Calculated properties

At the r²SCAN+rVV10 level, hafnium nitride bromide (HfNBr) (Pmmn, no. 59) shows a crystallographic density D$_{x}$ of 7.18 g/cc, a decomposition energy ΔE$_{d}$ (compound minus competing phases) of 22 meV/atom and a cohesive energy of 6.25 eV atom⁻¹.